SnP3 (R-3m) by r²SCAN → unscreened plasma energy of free electrons 3.69 eV, least unscreened plasma energy over polarisations 3.21 eV, lowest plasmon 17.98 eV, interband onset 0.33 eV, sunlight absorbed by an opaque piece 55 %, daylight through a 10 nm film 32 %
Tl2Cu3RhF12 (C2/m) by r²SCAN+U → nearest neighbours (Cu–F) 1.90 Å, nearest neighbours (Rh–F) 1.90 Å, nearest neighbours (Tl–F) 2.79 Å
Zr₄NbC₅ (No. 139) by r²SCAN → mean Bader basin volume (Zr) 11.3 Å³, mean Bader basin volume (Nb) 11.6 Å³, mean Bader basin volume (C) 14.0 Å³
C₁₄H₂₂Cl₄N₄ (No. 2) by r²SCAN+rVV10 → gap slope with pressure -65.9 meV/GPa, calculated gap slope with log volume 0.92 eV, calculated least direct gap slope with log volume 0.74 eV, hydrostatic bulk modulus 14.0 GPa
HfNbAu (No. 129) by r²SCAN → mean Bader charge (Hf) 1.28 e, mean Bader charge (Nb) -0.22 e, mean Bader charge (Au) -1.06 e
CsTl₂TeSe (No. 11) by r²SCAN+rVV10 → width of hyperbolic range 0.72 eV, mean interband ε2 from 800 to 2500 nm 1.4
potassium nickel trichloride (No. 185) by r²SCAN+U → formation energy -1.53 eV/atom
Ag₇SeS₂F₂ (No. 44) by r²SCAN → plasma frequency 1.67 eV, rms Fermi velocity 2.77 ×10⁵ m/s, resistivity times mean free path 55.0 ×10⁻¹⁶ Ω m², lowest plasma frequency 0.80 eV, highest plasma frequency 2.63 eV, resistivity times mean free path along best axis 24.4 ×10⁻¹⁶ Ω m²
NaScP₂S₆ (No. 43) by r²SCAN → hole mass (along c) 3.2 m_e, hole mass (along b) 3.8 m_e, hole mass (along a) 5.8 m_e
Cs₄CuGe₂O₇ (No. 2) by r²SCAN+U → formation energy -1.79 eV/atom
Ba₂SbO₄ (No. 139) by r²SCAN → volume 17.2 Å³/atom
SrPtSbO₆ (No. 149) by r²SCAN → volume 14.4 Å³/atom